First-principles data

Task: estimate the r²SCAN result for orthorhombic B4OsY (Pbam) (r²SCAN geometry, c < a < b setting).
Answer: ρ₀λ product along a (constant mean free path approximation) 26.2 ×10⁻¹⁶ Ω m², ρ₀λ product along b (constant mean free path approximation) 28.7 ×10⁻¹⁶ Ω m², ρλ along the c axis at constant λ 36.1 ×10⁻¹⁶ Ω m² and ρ×λ figure of merit (constant mean free path, from the isotropic average of the conductivity tensor) 29.8 ×10⁻¹⁶ Ω m²